Simulation summary

r²SCAN+rVV10 predicts that AsS2 [C2] has a formation energy of -0.1 eV/atom.
r²SCAN gives tetragonal Heusler Rh₂FeSn a formation energy of -0.4 eV/atom.
HSE gives SrMo₂O₄(AsO₄)₂ [P2₁/c] a formation energy of -1.8 eV/atom.
r²SCANh predicts that La₂ZnO₄ [Pnma] has a formation energy of -3.1 eV/atom.
When ZrCl2 (phase not stated) is measured, the formation enthalpy is -124.3 kcal/mol (298 K). r²SCAN+rVV10 gives ZrCl₂ [P6₃/mmc] a formation energy of -2.0 eV/atom.
r²SCAN+rVV10 predicts that Cu₂CdIn₂Se₅ [Cm] has a formation energy of -0.6 eV/atom.
r²SCAN+rVV10 gives Cu2PSe3 [Pnnm] a formation energy of -0.2 eV/atom.
r²SCAN predicts that KRh2B2 [I4/mmm] has a formation energy of -0.3 eV/atom.